* PtNi3Sc4Se14 in R-3m: LDA (remark: doubtful: it includes the strain energy of another functional's geometry) enthalpy of mixing ΔH_mix from the Fd-3m end members Sc2Ni2Se7 and Sc2Pt2Se7 4.147 meV per atom